First-principles data

## the reaction Ti(CH3CH(CH2)CH3)Cl3* → TiCl3* + CH3CH(CH2)CH3* on Al-terminated γ-TiAl(110)
rev-vdW-DF2 results
remark: this method missed its lab check
activation barrier from the adsorbed reactant: 0.61 eV

## silicon–carbon bond cleavage by the F⁻ ion in water for SiC or SiCO modeled as the cluster Si(OH)2F-CH2SiH3, 3 further explicit waters, etchant at 1 mol/L, associative path
ωB97M-V/SMD//B3LYP-D4 results
remark: this method missed its lab check
Gibbs energy of the reactant complex relative to the separated reactants (25 °C): 16.0 kJ/mol
Gibbs energy of the first transition state relative to the separated reactants (Si-F forms, 25 °C): 34.3 kJ/mol
Gibbs energy of the intermediate relative to the separated reactants (adduct, 25 °C): 17.5 kJ/mol
Gibbs energy of the second transition state relative to the separated reactants (Si-C breaks and H transfer, 25 °C): 143.5 kJ/mol
Gibbs energy of the product complex relative to the separated reactants (25 °C): -77.8 kJ/mol

## low-cristobalite SiO2(101) (single-silanol coverage: 4.9 nm⁻²), gain peak (mostly the O-H stretch of weakly hydrogen-bonded OH bonded to Si) in the infrared difference spectrum (after less before, reacting groups only, field normal to the surface, 20 cm-1 line width) of the step O-HfCl3* + N2H4 → O-HfCl2(NHNH2)* + HCl (earlier: HfCl4 binds at O-H and loses Cl as HCl), 1.6 nm² cell
r²SCAN+rVV10 results
remark: not checked against measurements; the product may have lower forms
infrared intensity gained (per cell, as that of one line of the same height): 100 km/mol

## HfCp(NMe2)3 adsorbed on bare Ge(100), with buckled dimers (p(2×2)), coverage 0.78 per nm², intact
ωB97M-V//r²SCAN+rVV10 results
remark: the same calculation in r2SCAN+rVV10 missed its lab check; partly dissociated, with a bond stretched by over 18%
adsorption energy (negative if bound): -2.24 eV